First-principles data

crystal & space group & case & method & remark & result \\
\hline
Al2AsSb & R3m & Si substituting for Al (next to 1 As and 3 Sb), 1 in 14 & DFT-PBEsol & - & lattice parameter a 4.178 Å; c 20.52 Å; average bond length at the dopant site (4 nearest neighbors) 2.530 Å; ΔV_atom/V_atom -0.752 % \\
ScCd3 & P63/mmc & Lu_Sc, site fraction 1/6 & DFT-PBE & doubtful: it includes the strain energy of another functional's geometry & substitution energy E_sub 0.10 eV \\